Calculated properties

Q: What does r²SCAN give for RbCd2MnO8H4 (P-1)?
A: The bulk elastic modulus is 28 GPa.

Q: What does r²SCAN give for MoNbTi2 (Pmmm)?
A: The bulk elastic modulus is 152 GPa.